Computed values

When monoclinic Mg₂Ir₂Ga₃ [C2/m] is calculated with PBEsol, the formation energy is -0.44 eV per atom.
When tetragonal Ca₅Au₄In [P4/mmm] is calculated with HSE06 (remark: doubtful: it includes the strain energy of another functional's geometry), the formation energy is -0.67 eV per atom.
When Ca2Ru2O7 [Fd-3m] is calculated with LDA (remark: doubtful: it includes the strain energy of another functional's geometry), the formation energy is -2.16 eV per atom.
We ran rev-vdW-DF2 on rhombohedral SrLi₂Au₂Al₂ [R-3m] and found that its formation energy is -0.48 eV per atom.
When hexagonal Y₄InGaN₂ [P-6m2] is calculated with PBEsol, the formation energy is -1.13 eV per atom.
We ran r2SCAN on tetragonal MgCoNi₂B [P4/mmm] and found that its formation energy is -0.15 eV per atom.
We ran HSE06 on cubic CoInSn [F-43m] and found that its formation energy is 0.17 eV per atom.
We ran r2SCAN-L on Co3Ni2 [P-3m1] (remark: doubtful: it includes the strain energy of another functional's geometry) and found that its formation energy is 0.01 eV per atom.
We ran PET-MAD-S 1.6 (machine-learned potential) on Ta3MoC4 [I4/mmm] and found that its formation energy is -0.53 eV per atom.
When hexagonal MgAg₅ [P-62m] is calculated with MACE-MPA-0 (machine-learned potential), the formation energy is -0.11 eV per atom.
We ran WC on BiSbO4 [Cmc21] (remark: doubtful: it includes the strain energy of another functional's geometry) and found that its formation energy is -1.39 eV per atom.
When monoclinic CoRuNi₂ [Pm] is calculated with r2SCAN (remark: doubtful: it includes the strain energy of another functional's geometry), the formation energy is 0.13 eV per atom.
We ran RPA@r2SCAN on trigonal VTi₂SiC₄ [P3m1] and found that its formation energy is -0.04 eV per atom.
We ran HSE06 on hexagonal TiMo₂TaS₈ [P-6m2] (remark: doubtful: it includes the strain energy of another functional's geometry) and found that its formation energy is -1.05 eV per atom.
We ran PBEsol on orthorhombic MgIn₂GeN₄ [Pmm2] and found that its formation energy is -0.07 eV per atom.
When rhombohedral Ti₃Ru₄Zn [R-3m] is calculated with HSE06, the formation energy is -0.79 eV per atom.
When orthorhombic lithium aluminum selenide [Aem2] is calculated with r2SCAN, the formation energy is -1.23 eV per atom.
When Rh3Co13 [Cmm2] is calculated with r2SCAN (remark: doubtful: it includes the strain energy of another functional's geometry), the formation energy is 0.02 eV per atom.
We ran HSE06 on orthorhombic Mn₄Fe₅Si₃ [Imm2] and found that its formation energy is -0.06 eV per atom.
We ran r2SCAN on tetragonal Ca₂MgHgAs₄ [I-4m2] and found that its formation energy is -0.74 eV per atom.
When cubic TaInF₃ [Pm-3m] is calculated with r2SCAN (remark: doubtful: a missing or small moment may come from starting with too little spin, or none), the formation energy is -1.62 eV per atom.
We ran PBEsol on orthorhombic trinickel diselenide [Cmcm] and found that its formation energy is -0.21 eV per atom. When Ni3Se2 (R32) is measured, the formation enthalpy is -179.5 kJ/mol (298.15 K, direct reaction calorimetry).
We ran HSE06 on trigonal Ga₆P₂NSb₃ [P3m1] (remark: doubtful: it includes the strain energy of another functional's geometry) and found that its formation energy is -0.09 eV per atom.
When trigonal VCrGaC [P-3m1] is calculated with r2SCAN, the formation energy is -0.33 eV per atom.